{"formula": "AuLuSi(112̄0) surface", "sg": "P6̄m2", "case": "film thickness 4.3 Å", "xc": "DFT-r2SCAN", "average nearest-neighbor distance [angstrom]": 2.641, "extent of the slab's atomic coordinates along the surface normal [angstrom]": 2.476, "minimum nearest-neighbour distance [angstrom]": 2.535}
{"formula": "CdK₂CsF₅(100) surface", "sg": "Immm", "case": "film thickness 8.7 Å", "xc": "DFT-HSE06", "average nearest-neighbor distance [angstrom]": 2.384, "extent of the slab's atomic coordinates along the surface normal [angstrom]": 7.053, "minimum nearest-neighbour distance [angstrom]": 2.184}
{"formula": "TiCoScSi₂(010) surface", "sg": "C2/m", "case": "film thickness 5.8 Å", "xc": "DFT-r2SCAN", "average nearest-neighbor distance [angstrom]": 2.361, "extent of the slab's atomic coordinates along the surface normal [angstrom]": 4.391, "minimum nearest-neighbour distance [angstrom]": 2.151}
{"formula": "Pd₄Ti(001) surface", "sg": "I4/m", "case": "film thickness 7.7 Å", "xc": "DFT-r2SCAN", "average nearest-neighbor distance [angstrom]": 2.621, "extent of the slab's atomic coordinates along the surface normal [angstrom]": 5.750, "minimum nearest-neighbour distance [angstrom]": 2.543}
{"formula": "Al₃IrCa₃Si₂", "case": "(101̄0)-oriented slab, thickness: approx. 12 Å, indexing: ordered cell, substitution: Mg for outermost Ca", "xc": "DFT-PBEsol", "average nearest-neighbor distance [angstrom]": 2.678, "distance between the outermost atomic planes [angstrom]": 10.32, "substituent–host NN distance in the slab [angstrom]": 2.639}
{"formula": "MoTi₄HfN₆(100) surface", "sg": "C2/m", "case": "film thickness 9.1 Å", "xc": "DFT-r2SCAN", "average nearest-neighbor distance [angstrom]": 2.042, "extent of the slab's atomic coordinates along the surface normal [angstrom]": 7.675, "minimum nearest-neighbour distance [angstrom]": 1.916}
{"formula": "TlCdSbCl6", "sg": "P312", "case": "(11-20) surface, 10.2 Å film", "xc": "DFT-r2SCAN", "average nearest-neighbor distance [angstrom]": 2.550, "extent of the slab's atomic coordinates along the surface normal [angstrom]": 10.36, "minimum nearest-neighbour distance [angstrom]": 2.424}
{"formula": "PdBaP", "case": "(112̄0)-oriented slab, thickness: approx. 8 Å, indexing: ordered cell, substitution: La for outermost Ba", "xc": "DFT-PBEsol", "average nearest-neighbor distance [angstrom]": 2.601, "distance between the outermost atomic planes [angstrom]": 6.224, "substituent–host NN distance in the slab [angstrom]": 3.097}
{"formula": "In₄CuPt₂(101̄1) surface", "sg": "R3̄m", "case": "film thickness 3.7 Å", "xc": "DFT-r2SCAN", "average nearest-neighbor distance [angstrom]": 2.654, "extent of the slab's atomic coordinates along the surface normal [angstrom]": 1.858, "minimum nearest-neighbour distance [angstrom]": 2.616}
{"formula": "VHf₂S₄Te₂", "sg": "C2/m", "case": "nanosheet, N = 2 layers", "xc": "rVV10", "average nearest-neighbor distance [angstrom]": 2.577, "distance between the outermost atomic planes [angstrom]": 10.43, "average interlayer spacing [angstrom]": 6.636}
{"formula": "LaAuSi", "sg": "P-6m2", "case": "(11-20) surface, 6.5 Å film", "xc": "DFT-r2SCAN", "average nearest-neighbor distance [angstrom]": 2.690, "extent of the slab's atomic coordinates along the surface normal [angstrom]": 4.572, "minimum nearest-neighbour distance [angstrom]": 2.467}
{"formula": "CaMg2Y3", "sg": "P4/mmm", "case": "(110) surface, 10.6 Å film", "xc": "DFT-r2SCAN", "average nearest-neighbor distance [angstrom]": 3.311, "extent of the slab's atomic coordinates along the surface normal [angstrom]": 8.222, "minimum nearest-neighbour distance [angstrom]": 3.207}